DFT results

According to B3LYP-D4/C-PCM with 12 explicit outer waters, [Sb(C$_6$H$_4$O$_2$)(OH)(H$_2$O)](aq) (seesaw, singlet, ligand bound by 2 phenolic O; ligand, in any protonation state: catecholate) has a mean bond length from Sb to the ligand's phenolic O of 2.091 Å, a Sb–O(H) bond length (avg.) of 2.022 Å, an average Sb–O$_w$ bond distance of 2.423 Å, a number of solute–H···OH₂ hydrogen bonds to the outer waters of 3 and a H-bond count with outer waters (solute as acceptor) of 5.